Simulation summary

When bis(acetylacetonato)dicarbonylruthenium adsorbed on a full inhibitor layer of aniline (bound by aniline → C6H6N* + ½ H2; 4.5 per nm²) on clean TiN(100) (A = 1.78 nm², P = 10 Pa) is calculated with transition-state theory on optB88-vdW//r2SCAN+rVV10 (remark: not checked against measurements; with estimated vibrations), the log10(θ) at adsorption-desorption equilibrium for the intact molecule, 250 °C, reactions ignored is -8.0. We ran rev-vdW-DF2//r2SCAN+rVV10 on the reaction N-H* + MoO2Cl2 → N-MoO2Cl* + HCl at a full inhibitor layer of aniline (bound by aniline + NH2* → C6H6N* + NH3; 3.8 per nm²), less one molecule per cell, on aminated m-HfO2(001) with 3.8 bridging NH2/nm² and 3.8 bridging OH/nm² (1.06 nm² supercell) (remark: not checked against measurements; the slab has a lower form) and found that its reaction energy with the products still adsorbed, referenced to the separated reactants is -0.69 eV and its reaction energy from the separated reactants to the separated products is -0.13 eV. We ran transition-state theory on rev-vdW-DF2//r2SCAN+rVV10 on the reaction SiH3(NiPr2) → SiH3* + NiPr2* (SiH3(NiPr2) = (diisopropylamino)silane) at a full inhibitor layer of butanethiol (bound by BuSH → C4H9S* + ½ H2; 6.1 per nm²), less one molecule per cell, on bare W(110) slab (A = 1.48 nm², P = 10 Pa) (remark: not checked against measurements; from a constrained structure, not a true saddle; the final products' energy is unknown; the reference layer relaxed to a lower form; with estimated vibrations) and found that its log10 of the site-normalized net reaction rate in s⁻¹ at 150 °C, with competing channels neglected is -47.6, its log10 of the site-normalized net reaction rate in s⁻¹ at 250 °C, with competing channels neglected is -38.8 and its log10 of the site-normalized net reaction rate in s⁻¹ at 350 °C, with competing channels neglected is -32.8. We ran ωB97M-V//r2SCAN+rVV10 on the reaction N-H* + RuCp2 → N-Ru(C5H5)* + CpH (RuCp2 = bis(cyclopentadienyl)ruthenium) on α-cristobalite SiO2(101) slab terminated with NH2 at 4.9 groups/nm² (1.63 nm² supercell) (remark: not checked against measurements; the slab has a lower form; the surface is metastable, as it has a lower form) and found that its reaction energy with the products still adsorbed, referenced to the separated reactants is 1.29 eV, its reaction energy from the separated reactants to the separated products is 2.32 eV and its reaction energy for desorption of the gaseous product is 1.04 eV. When the reaction C8H18O3P* + H2O → OctPO3H2 + OH* at a full inhibitor layer of octylphosphonic acid (bound by OctPO3H2 → PC8H18O3* + ½ H2; 5.4 per nm²) on bare Cu(111) slab (A = 1.48 nm², P = 10 Pa) is calculated with transition-state theory on r2SCAN+rVV10 (remark: this method missed its lab check on layers' densities and losses; a higher saddle may lie on the way; an unconfirmed saddle; includes a rearrangement of the surface; other bonds change too; with estimated vibrations), the log10 of the site-normalized net reaction rate in s⁻¹ at 150 °C, with competing channels neglected is -10.0, the log10 of the site-normalized net reaction rate in s⁻¹ at 250 °C, with competing channels neglected is -6.0, the log10 of the site-normalized net reaction rate in s⁻¹ at 350 °C, with competing channels neglected is -3.5 and the log10 of the site-normalized net reaction rate in s⁻¹ at 450 °C, with competing channels neglected is -2.5. When a full inhibitor layer of butanethiol (bound by BuSH → C4H9S* + ½ H2) on bare Ru(10-10) slab (in-plane cell area 0.92 nm², areal density of 6.5 molecules/nm²) is calculated with r2SCAN+rVV10 (remark: this method missed its lab check on layers' densities and losses; its electronic state is in doubt), the average ΔE of reaction per molecule is -2.24 eV.